DFT results

crystal & system & method & remark & result \\
\hline
a-In-Zn-O (cation ratio In:Zn = 5:1) & In atom (bonded to 6 O; 3.89 Å from the defect) at interstitial H (charge -1; as H on metal; nearest metals In at 1.8 Å, In at 2.3 Å, In at 2.5 Å, In at 3.1 Å and In at 3.1 Å) & HSE06 on r2SCAN geometries & such values missed their lab check, which had only other elements; a learned potential made the glass; usually not the lowest form at this charge; includes a lasting rearrangement of the glass & quadrupole coupling C_Q of ¹¹⁵In -240 MHz \\
a-In-Ga-O (cation ratio In:Ga = 3:1) & In atom (bonded to 6 O at 2.05 to 2.45 Å), melt-quench model no. 7, without defects & LAK on r2SCAN geometries & such values missed their lab check, which had only other elements; a learned potential made the glass & quadrupole coupling C_Q of ¹¹⁵In -228 MHz \\
a-InGaZnO (In:Ga:Zn = 10:1:1) & In atom (bonded to 5 O; 3.84 Å from the defect) at an O vacancy holding two H (charge +2; as one H on metal and a hydroxyl; the missing O was bonded to 2 In and 1 Ga; nearest metals Ga at 1.8 Å, In at 2.0 Å, In at 2.3 Å, In at 3.2 Å and In at 3.5 Å) & LAK on r2SCAN geometries & such values missed their lab check, which had only other elements; a learned potential made the glass & quadrupole coupling C_Q of ¹¹⁵In 221 MHz \\
a-InGaZnO (In:Ga:Zn = 3:2:1) & In atom (bonded to 6 O at 2.10 to 2.38 Å), melt-quench model no. 5, without defects & LAK on r2SCAN geometries & such values missed their lab check, which had only other elements; a learned potential made the glass & quadrupole coupling C_Q of ¹¹⁵In 283 MHz \\
a-In-Zn-O (cation ratio In:Zn = 2:1) & In atom (bonded to 6 O; 3.48 Å from the defect) at interstitial H (charge +1; as a hydroxyl; nearest metals In at 2.6 Å, In at 2.6 Å, In at 2.9 Å, In at 3.4 Å and In at 3.5 Å) & HSE06 on r2SCAN geometries & such values missed their lab check, which had only other elements; a learned potential made the glass & quadrupole coupling C_Q of ¹¹⁵In 159 MHz \\
a-In-Ga-O (cation ratio In:Ga = 2:1) & In atom (bonded to 5 O and 1 H; to 6 O without the defect; 2.08 Å from the defect) at an O vacancy holding two H (charge +2; as one H on metal and a hydroxyl; the missing O was bonded to 2 In and 1 Ga; nearest metals Ga at 1.9 Å, In at 2.2 Å, In at 2.2 Å, In at 3.4 Å and In at 3.7 Å) & HSE06 on r2SCAN geometries & such values missed their lab check, which had only other elements; a learned potential made the glass & quadrupole coupling C_Q of ¹¹⁵In -215 MHz \\
a-InGaZnO (In:Ga:Zn = 1:2:1) & In atom (bonded to 5 O; 3.35 Å from the defect) at interstitial H (charge -1; as H on metal; nearest metals Zn at 1.7 Å, Ga at 1.9 Å, Zn at 2.4 Å, Ga at 2.5 Å and In at 3.4 Å) & LAK on r2SCAN geometries & such values missed their lab check, which had only other elements; a learned potential made the glass; usually not the lowest form at this charge & quadrupole coupling C_Q of ¹¹⁵In 211 MHz \\
a-In-Ga-O (cation ratio In:Ga = 1:5) & In atom (bonded to 5 O; 3.94 Å from the defect) at an O vacancy holding two H (charge 0; as two H on metals; the missing O was bonded to 3 Ga; nearest metals Ga at 1.9 Å, Ga at 2.0 Å, Ga at 2.1 Å, Ga at 3.7 Å and Ga at 3.9 Å) & HSE06 on r2SCAN geometries & such values missed their lab check, which had only other elements; a learned potential made the glass & quadrupole coupling C_Q of ¹¹⁵In 107 MHz \\
amorphous In-Ga-Zn oxide (In:Ga:Zn = 3:1:1) & In atom (bonded to 6 O; to 5 O without the defect; 2.55 Å from the defect) at interstitial H (charge +1; as a hydroxyl; nearest metals In at 2.3 Å, In at 2.6 Å, In at 2.7 Å, In at 2.9 Å and In at 3.3 Å) & HSE06 on r2SCAN geometries & such values missed their lab check, which had only other elements; a learned potential made the glass; includes a lasting rearrangement of the glass & quadrupole coupling C_Q of ¹¹⁵In 197 MHz \\
a-In-Zn-O (cation ratio In:Zn = 1:1) & In atom (bonded to 5 O; 3.85 Å from the defect) at an O vacancy holding one H (charge -1; as H on metal; the missing O was bonded to 1 In and 2 Zn; nearest metals Zn at 1.8 Å, In at 2.4 Å, Zn at 2.4 Å, In at 3.4 Å and Zn at 3.7 Å) & r2SCAN & such values missed their lab check, which had only other elements; a learned potential made the glass; it may ionize in a larger cell; metals trap two of the electrons, and in HSE06 such forms are almost never as stable as charge +1 & quadrupole coupling C_Q of ¹¹⁵In 197 MHz; field-gradient asymmetry η 0.73 \\
non-crystalline In$_2$O$_3$ & In atom (bonded to 5 O; 3.64 Å from the defect) at interstitial H (charge -1; as a hydroxyl; nearest metals In at 2.5 Å, In at 2.6 Å, In at 2.7 Å, In at 2.8 Å and In at 2.9 Å) & r2SCAN & such values missed their lab check, which had only other elements; a learned potential made the glass; it may ionize in a larger cell; metals trap two of the electrons, and in HSE06 such forms are almost never as stable as charge +1; includes a lasting rearrangement of the glass; the sign means little, as η is near 1 & quadrupole coupling C_Q of ¹¹⁵In -190 MHz; field-gradient asymmetry η 0.92 \\
a-In-Ga-O (cation ratio In:Ga = 1:1) & In atom (bonded to 5 O; 3.58 Å from the defect) at an O vacancy holding two H (charge +2; as one H on metal and a hydroxyl; the missing O was bonded to 3 Ga; nearest metals Ga at 1.9 Å, Ga at 2.0 Å, Ga at 2.4 Å, In at 3.3 Å and Ga at 3.3 Å) & HSE06 on r2SCAN geometries & such values missed their lab check, which had only other elements; a learned potential made the glass; the sign means little, as η is near 1 & quadrupole coupling C_Q of ¹¹⁵In -383 MHz \\
a-In-Zn-O (cation ratio In:Zn = 1:3) & In atom (bonded to 5 O; 3.37 Å from the defect) at an O vacancy holding two H (charge 0; as two H on metals; the missing O was bonded to 4 Zn; nearest metals Zn at 1.7 Å, Zn at 2.0 Å, Zn at 2.5 Å, Zn at 3.1 Å and Zn at 3.4 Å) & LAK on r2SCAN geometries & such values missed their lab check, which had only other elements; a learned potential made the glass; includes a lasting rearrangement of the glass & quadrupole coupling C_Q of ¹¹⁵In -236 MHz \\
a-InGaZnO (In:Ga:Zn = 5:1:6) & In atom (bonded to 4 O and 1 H; to 5 O without the defect; 2.09 Å from the defect) at an O vacancy holding one H (charge +1; as H on metal; the missing O was bonded to 2 In and 2 Zn; nearest metals Zn at 2.0 Å, In at 2.1 Å, In at 2.1 Å, Ga at 3.7 Å and Ga at 3.7 Å) & LAK on r2SCAN geometries & such values missed their lab check, which had only other elements; a learned potential made the glass; includes a lasting rearrangement of the glass & quadrupole coupling C_Q of ¹¹⁵In -168 MHz \\
a-In-Ga-O (cation ratio In:Ga = 1:2) & In atom (bonded to 5 O; 3.42 Å from the defect) at an O vacancy holding one H (charge -1; as H on metal; the missing O was bonded to 2 In and 1 Ga; nearest metals In at 1.6 Å, Ga at 1.8 Å, In at 2.5 Å, Ga at 3.1 Å and Ga at 3.3 Å) & LAK on r2SCAN geometries & such values missed their lab check, which had only other elements; a learned potential made the glass; metals trap two of the electrons, and in HSE06 such forms are almost never as stable as charge +1 & quadrupole coupling C_Q of ¹¹⁵In -217 MHz \\
amorphous In-Zn oxide (In:Zn = 1:2) & In atom (bonded to 5 O; 2.67 Å from the defect) at interstitial H (charge -1; as a hydroxyl; nearest metals Zn at 2.7 Å, In at 2.7 Å, Zn at 2.8 Å, Zn at 3.1 Å and Zn at 3.1 Å) & LAK on r2SCAN geometries & such values missed their lab check, which had only other elements; a learned potential made the glass; it may ionize in a larger cell; metals trap two of the electrons, and in HSE06 such forms are almost never as stable as charge +1; includes a lasting rearrangement of the glass & quadrupole coupling C_Q of ¹¹⁵In 350 MHz \\
a-InGaZnO (In:Ga:Zn = 2:3:1) & In atom (bonded to 6 O at 2.08 to 2.30 Å), melt-quench model no. 3, without defects & LAK on r2SCAN geometries & such values missed their lab check, which had only other elements; a learned potential made the glass & quadrupole coupling C_Q of ¹¹⁵In -159 MHz \\
a-InGaZnO (In:Ga:Zn = 1:3:2) & In atom (bonded to 5 O; 3.11 Å from the defect) at interstitial H (charge +1; as a hydroxyl; nearest metals Zn at 2.3 Å, In at 2.6 Å, Ga at 2.8 Å, Zn at 2.9 Å and Ga at 2.9 Å) & r2SCAN & such values missed their lab check, which had only other elements; a learned potential made the glass; includes a lasting rearrangement of the glass; the sign means little, as η is near 1 & quadrupole coupling C_Q of ¹¹⁵In -245 MHz; field-gradient asymmetry η 1 \\